At the r2SCAN level, Ru2Ir3 (space group C2/c) shows a volume of 13.9 Å³/atom.
According to r2SCAN, InMoSbO₆ (space group P4₂nm, tetragonal) has a distance to the next valence band of its spin of 0.00 eV.
At the r2SCAN level, BaAuIn₂Ga (space group Imm2, orthorhombic) (remark: metallic, and in good metals electrons carry most of the heat) shows a bulk over shear modulus of 2.30, a longitudinal sound speed of 3.26 km/s, a transverse sound speed of 1.71 km/s, a mean sound speed of 1.92 km/s, a Debye temperature of 192 K and a minimum lattice thermal conductivity of 0.42 W/(m K).
According to r2SCAN, Sc12TiIn3 (space group P4/mmm) has a mean Bader basin volume (Sc) of 17.2 Å³, a mean Bader basin volume (Ti) of 38.9 Å³ and a mean Bader basin volume (In) of 40.2 Å³.
According to r2SCAN, Hf₃FeAl₃Si₂ (space group P6̄2m, hexagonal) has a nearest neighbours (Fe–Al) of 2.49 Å, a nearest neighbours (Al–Si) of 2.56 Å and a nearest neighbours (Hf–Fe) of 2.63 Å.
According to r2SCAN, La₂Pt₄Ga₃Al (space group P4̄m2, tetragonal) has a states at Fermi level with spin-orbit coupling of 0.72 per eV per atom.
At the r2SCAN level, Pd6Zn2B (space group Fm-3m) shows an electrons per atom (filled shells, Pd 4d) of 9.4, a band centre from the Fermi level (filled shells, Pd 4d) of -2.71 eV, an electrons per atom (filled shells, Zn 3d) of 10, a band centre from the Fermi level (filled shells, Zn 3d) of -6.80 eV, an electrons per atom (filled shells, B 2p) of 2.2 and a band centre from the Fermi level (filled shells, B 2p) of -5.13 eV.
At the r2SCAN+rVV10 level, C₁₆H₁₄CdN₆ (space group P2₁/c, monoclinic) shows an electrons per atom (filled shells, Cd 4d) of 10, a band centre from the valence band top (filled shells, Cd 4d) of -6.20 eV, an electrons per atom (filled shells, C 2p) of 2.7, a band centre from the valence band top (filled shells, C 2p) of -5.14 eV, an electrons per atom (filled shells, N 2p) of 3.7 and a band centre from the valence band top (filled shells, N 2p) of -3.90 eV.